Calculated properties

We ran r2SCAN+rVV10 on C10H11NO4 (space group P-1) and found that its effective electron mass at 26° to the [1−11] direction is 1.3 m_e, its effective electron mass at 2° to the [111] direction is 5.2 m_e and its electron effective mass in a direction tilted 24 degrees from the a axis is 18 m_e.